DFT results

We ran r2SCAN on HfZr3O8 in P1 (remark: doubtful: it includes the strain energy of another functional's geometry) and found that its enthalpy of formation is -3.77 eV/atom.
When Cu2TeSe in P-6m2, no. 187 is calculated with MACE-MPA-0 (machine-learned potential) (remark: doubtful: it relaxed to a cell whose proportions differ from the given one's by over 8%), the enthalpy of formation is -0.04 eV/atom.
When VInO4 in Cmmm, no. 65 is calculated with r2SCAN (remark: doubtful: it includes the strain energy of another functional's geometry), the enthalpy of formation is -2.10 eV/atom.
When NiHoSb in F-43m, no. 216 is calculated with PBEsol, the enthalpy of formation is -0.84 eV/atom.
When Mn4LaPrSi4 in P4/mmm, no. 123 is calculated with PBE, the enthalpy of formation is -0.54 eV/atom.
In the lab, ZrN (Fm-3m) shows a formation enthalpy of -87 kcal/mol (298 K). When rocksalt ZrN in Fm-3m, no. 225 is calculated with BLYP, the enthalpy of formation is -1.70 eV/atom.
We ran PBE on SnTiBa2O6 in Fm-3m, no. 225 and found that its enthalpy of formation is -2.62 eV/atom.
We ran PET-MAD-S 1.6 (machine-learned potential) on In3Ga2As5 in R3m, no. 160 and found that its enthalpy of formation is -0.38 eV/atom.